Computed values

CoLiF4 (010) surface (space group P2_1/c), slab thickness = 4.8 Å; DFT (PBE) (remark: not the ground state); largest local spin magnetic moment μ_spin 2.837 μ_B
CoCl2 (space group P-3m1), two-dimensional (2D) nanosheet, 3-layer-thick film; HSEsol; largest local spin magnetic moment μ_spin 2.660 μ_B
FeSiO3 (space group C2/c), (001) surface, 5.0 Å film; r2SCAN+rVV10; largest local spin magnetic moment μ_spin 3.507 μ_B
Mn2SSe (space group R-3m); DFT (PBEsol); largest local spin magnetic moment μ_spin 4.013 μ_B
AlGa5N6 (space group Cm), neutral Ga-site vacancy (VGa) (site 2 of 5), simulation box of 36 atoms; DFT (PBEsol); largest local spin magnetic moment μ_spin 0.443 μ_B
InAl4Sb5 (space group Cm), neutral Al vacancy (site 1 of 4), 30-atom cell; PBE+D3(BJ); largest local spin magnetic moment μ_spin 0.241 μ_B
H2CdO2 (space group P-3m1), P-for-O substitution (PO), at a (0001) biaxial strain of -1.6% (ordered structure's axes), site fraction 1/12; PBE+D3(BJ) (remark: doubtful); largest local spin magnetic moment μ_spin 0.308 μ_B
VMo3S8 (space group Imm2), Nb-for-Mo substitution (Nb_Mo) (site 2 of 2), substituted fraction x = 1/6; PBE+D3(BJ); largest local spin magnetic moment μ_spin 0.189 μ_B
NiClI (space group R3m), two-dimensional (2D) nanosheet, 2-layer-thick film; rev-vdW-DF2; largest local spin magnetic moment μ_spin 1.284 μ_B
TiZrSi2, slab model of the (100) surface, roughly 8 angstroms thick, using the ordered phase's crystallographic axes, outermost titanium atoms replaced by vanadium; hybrid DFT (HSE06); largest local spin magnetic moment μ_spin 2.030 μ_B
TiPS3 (space group R-3), two-dimensional (2D) nanosheet, 3-layer-thick film; DFT (r2SCAN) (remark: doubtful); largest local spin magnetic moment μ_spin 0.764 μ_B
CuCrS2 (space group R3m), (11-20) surface, 3.5 Å film; vdW-DF2; largest local spin magnetic moment μ_spin 3.058 μ_B
NaFeF3 (space group Cmcm), (110) surface, 6.0 Å film; DFT (PBE) (remark: doubtful: differences from other cells or methods may come from unequal k-meshes, smearings or other settings); largest local spin magnetic moment μ_spin 3.280 μ_B
MnNbO4 (space group Cmmm); WC; largest local spin magnetic moment μ_spin 3.353 μ_B
BiTiLa2O6 (space group R3); DFT-LDA; largest local spin magnetic moment μ_spin 0.740 μ_B
TiRuO4 (space group Cmmm), (010) surface, 9.9 Å film; hybrid DFT (HSE06); largest local spin magnetic moment μ_spin 1.223 μ_B